| compound | space group | system | method | remark | result |
|---|---|---|---|---|---|
| monoclinic Sn₆InCu₃Au₂ | Cm, monoclinic | - | r²SCAN+D3(BJ)-ATM | - | density of states within about 0.4 eV of the Fermi level 0.333 states/eV per atom |
| LuH₂Br | - | neutral V_Br center in a sheet, 32-atom supercell | HSE06 hybrid DFT | - | ionization energy 4.37 eV |
| orthorhombic SnVO₄ | Cmmm, orthorhombic | - | HSE06 hybrid DFT | - | elastic Debye temperature 680.3 K |
| monoclinic Cd₅Mg₂STe₆ | Cm, monoclinic | neutral V_Cd center (site 5 of 5), supercell size: 28 atoms, reference: pure elements | DFT (PBEsol) | doubtful | formation energy 2.85 eV |
| V4GaPb | P4/mmm | - | BLYP | - | density of states within about 0.4 eV of the Fermi level 0.802 states/eV per atom |
| orthorhombic HgCd₃S₃Se | Amm2, orthorhombic | Te_Se center, site fraction 1/4 | HSE06 hybrid DFT | - | computed widest gap near the Fermi level 1.145 eV; computed gap between filled and empty levels 1.145 eV |
| tetragonal In₅AlMn₂Ba₂ | I4/mmm, tetragonal | - | HSE06 hybrid DFT | not the ground state | density of states within about 0.4 eV of the Fermi level 0.469 states/eV per atom; spin polarisation near the Fermi level -2.81 %; largest spin moment on one atom 3.195 μB |
| tetragonal Sn₂GaSb | I4̄2d, tetragonal | Cd_Ga center, site fraction 1/8 | r2SCAN meta-GGA | - | lattice constant a 6.361 Å; lattice constant c 12.92 Å; mean distance from the doped site to its 4 nearest neighbours 2.754 Å; change in volume per atom 1.046 % |